Calculated properties

Task: estimate the RPBE result for F at the Σ3 (112)[1-10] symmetric tilt grain boundary in fcc Cu (1.6 solute atoms per nm²) (remark: the same calculation in r2SCAN missed its lab check).
Answer: segregation energy from its most stable site in bulk Cu (negative if bound) (most stable site) -0.39 eV